Simulation summary

1. SrZn2P2 (P-3m1): a calculation of masses (PBEsol's bands fitted to HSE06's, without spin-orbit coupling) complexity factor of the electrons in HSE06 6.9, density-of-states mass of the electrons in HSE06 1.23 mₑ, electron mass in HSE06, in the lightest direction 0.24 mₑ, electron mass in HSE06, in the heaviest direction 1.60 mₑ, least vertical distance from the electrons' band to the next, near its edge, in HSE06 1.84 eV, assured complexity factor of the electrons in HSE06 6.9
2. trigonal tungsten sulfoselenide (P-3m1, #164): a calculation of masses (PBEsol's bands fitted to HSE06's, with spin-orbit coupling) complexity factor of the electrons in HSE06 5.7, density-of-states mass of the electrons in HSE06 1.74 mₑ, electron mass in HSE06, in the lightest direction 0.54 mₑ, electron mass in HSE06, in the heaviest direction 0.57 mₑ, least vertical distance from the electrons' band to the next, near its edge, in HSE06 0.70 eV, assured complexity factor of the electrons in HSE06 5.7
3. B1 zinc oxide: HSE06 hybrid DFT complexity factor of the electrons in HSE06 1.0, density-of-states mass of the electrons in HSE06 0.23 mₑ, electron mass in HSE06, in the lightest direction 0.23 mₑ, electron mass in HSE06, in the heaviest direction 0.23 mₑ, assured complexity factor of the electrons in HSE06 1.0, assured density-of-states mass of the electrons in HSE06 0.23 mₑ
4. tetragonal silicon disulfide: a calculation of masses (PBEsol's bands fitted to HSE06's, without spin-orbit coupling) complexity factor of the electrons in HSE06 1.0, density-of-states mass of the electrons in HSE06 0.48 mₑ, electron mass in HSE06, in the lightest direction 0.37 mₑ, electron mass in HSE06, in the heaviest direction 0.57 mₑ, least vertical distance from the electrons' band to the next, near its edge, in HSE06 1.26 eV, assured complexity factor of the electrons in HSE06 1.0